Calculated properties

Formula	Case	Theory	Remark	Core-level C 1s binding-energy shift (relative to C bonded to 2 C and 2 Co in gaseous CCTBA) [eV]
amorphous SiO₂ with 4.1 OH groups/nm²	C atom (in a molecule with no bond to the surface; bonded to 2 C and 2 Co) of intact adsorbed dicobalt hexacarbonyl tert-butylacetylene, surface concentration Γ = 0.69 nm⁻²	HSE06 ΔSCF on r2SCAN+rVV10 geometries	not checked against measurements; one small patch, and a learned potential made the glass; the surface is metastable, as it has a lower form	-0.61